First-principles data

| Crystal | Symmetry | System | Method | Remark | Result |
|---|---|---|---|---|---|
| cubic Ge7C | P-43m, cubic | - | DFT-PBE | - | density of states within about 0.4 eV of the Fermi level 0.130 states/eV per atom; energy of mixing from C and Ge in the Fd-3m structure 304.0 meV/atom |
| tetragonal ScTiN2 | P4/mmm, tetragonal | Al substitutional on Sc, on 1 of 8 sublattice sites | DFT-PBEsol | - | density of states within about 0.4 eV of the Fermi level 0.275 states/eV per atom |
| tetragonal NiCoAl4 | I422, tetragonal | - | DFT-PBE | - | density of states within about 0.4 eV of the Fermi level 0.496 states/eV per atom |
| Ni | - | Pt on a lattice site, on 1 of 27 sublattice sites | DFT-PBE | - | density of states within about 0.4 eV of the Fermi level 1.513 states/eV per atom; spin polarisation near the Fermi level -70.88 %; net spin moment of the cell 17.87 μB; largest spin moment on one atom 0.735 μB |
| hexagonal NbWSe2Te2 | P-6m2, hexagonal | Sb substitutional on Te, 25% Sb substitution | r2SCAN+rVV10 | - | density of states within about 0.4 eV of the Fermi level 0.386 states/eV per atom |
| NaCl-type AlAs | - | Si substitutional on As, on 1 of 27 sublattice sites | vdW-DF-cx | doubtful | density of states within about 0.4 eV of the Fermi level 0.335 states/eV per atom |
| rhombohedral Hf2Ti3CN4 | R3m, rhombohedral | B substitutional on N (site 3 of 4), 25% B substitution | revPBE | doubtful: the average over energy may be far from the value at the Fermi level itself, and can even change the other way | density of states within about 0.4 eV of the Fermi level 0.365 states/eV per atom |
| hexagonal AlCu | P-6m2, hexagonal | neutral B at an interstitial site, 36-atom supercell | vdW-DF-C09 | - | density of states within about 0.4 eV of the Fermi level 0.267 states/eV per atom |